DFT results

When a sheet of Ge2Sb4SeTe7 (Cm) (2 layers) is calculated with r²SCAN+rVV10, the average nearest-neighbour interatomic distance is 2.936 Å, the thickness between the outermost atoms is 25.04 Å and the average spacing between adjacent layers is 14.03 Å.
We ran DFT-r2SCAN on the (11-20) face of LaYO3 (P-3m1) (film 3.8 angstroms in thickness) and found that its E_surf is 1.1 J/m2.
We ran HSE06@PBE on Li3Ga2AlO6 (C2/m) and found that its calculated band gap is 6.6 eV.
When the (110) face of ZrTi2N2O (I4mm) (film 6.6 angstroms in thickness) is calculated with revPBE, the work function φ is 2.0 eV.
When a neutral missing O atom (VO) (site 1 of 2) in ordered Sr0.5Ca0.5Au2O4 (I-4) (28-atom simulation cell, with respect to the elemental phases) is calculated with DFT-PBEsol, the formation energy is 2.2 eV.
We ran DFT-PBEsol on N substituting for O (site 3 of 4) in Ge3SiO8 (P2/m) (6.25% N) and found that its total magnetization of the cell is 0.998 Bohr magnetons and its maximum site-projected spin moment is 0.538 Bohr magnetons.
We ran rSCAN on a nanosheet of β-MgCl2 (4-layer stack) and found that its conduction band minimum below the vacuum level is 2.0 eV.
We ran DFT (LDA) on ordered GeSe0.25S0.75 (R3m) (remark: doubtful: it includes the strain energy of another functional's geometry) and found that its formation energy per atom is -0.3 eV/atom.